orthorhombic Sr2Ga (Pnma), (100) facet | r²SCAN+rVV10 | surface energy σ 0.60 J m⁻²
Zr2SnC MAX phase (P63/mmc), (20-21) surface | DFT (r2SCAN) | surface energy σ 1.71 J m⁻²
PtB (R-3m), (01-12) surface | r²SCAN+D4 | surface energy σ 1.77 J m⁻²
hexagonal NaHgIn (P-6m2), (0001) facet | DFT (r2SCAN) | surface energy σ 0.37 J m⁻²
Mn2CoB2 (Cmmm), (041) surface | DFT (r2SCAN) | surface energy σ 2.63 J m⁻²
rhombohedral Ta2Fe3Ge (R-3m), (02-21) facet | DFT (r2SCAN) | surface energy σ 2.66 J m⁻²
orthorhombic CdBeSe2 (Pna21), (120) facet | r²SCAN+rVV10 | surface energy σ 0.52 J m⁻²
tetragonal InGaN2 (I-42d), (102) facet | DFT (r2SCAN) | surface energy σ 1.72 J m⁻²